DFT results

Crystal	Symmetry	Case	Theory	Work function [eV]
(010)-oriented Ni2Ta2GeSi surface	No. 26	14.1 Å thick film	DFT-HSE06	4.31
(110)-oriented PtRhRu2 surface	No. 99	3.8 Å thick film	DFT-r2SCAN	5.22
(110)-oriented Zn4Ba3Ge2 surface	No. 12	4.1 Å thick film	DFT-r2SCAN	1.64
(10-10)-oriented Al3ZnMg3Ge2 surface	No. 189	17.5 Å thick film	r²SCAN+rVV10	3.82
(11-20)-oriented CoIr2Ru2 surface	No. 160	8.0 Å thick film	DFT-PBEsol	4.65
(100)-oriented Pd3Pt4Sb surface	No. 139	6.0 Å thick film	HSE12s	5.16
(10-10)-oriented Ni3Sr2 surface	No. 164	7.0 Å thick film	HSE03	2.81
(100)-oriented GaIn2Mg5 surface	No. 139	8.9 Å thick film	DFT-PBEsol	3.88
(11-20)-oriented CuNiCo4 surface	No. 156	3.7 Å thick film	DFT-PBEsol	4.57
Sc4InBiN2	P-6m2	(11-20) surface, 6.6 Å film	r²SCAN+SOC	3.37
(100)-oriented Ag8Au surface	No. 139	17.2 Å thick film	r²SCAN+SOC	4.16
(100)-oriented MoSc2Si2 surface	No. 127	6.7 Å thick film	DFT-PBEsol	3.75
(0001)-oriented Cu2Ni surface	No. 164	6.1 Å thick film	DFT-r2SCAN	4.93
(10-10)-oriented Ga2Pd4ScMg surface	No. 166	5.1 Å thick film	DFT-r2SCAN	3.95
Sn2Ag2Ba3	-	(001) slab, ca. 8 Å thick, in the ordered crystal's own setting, outermost Sn sites occupied by Pb	DFT-HSE06	2.76
B20 PtAl	P213	(001) surface, 9.7 Å film	optB86b-vdW	4.69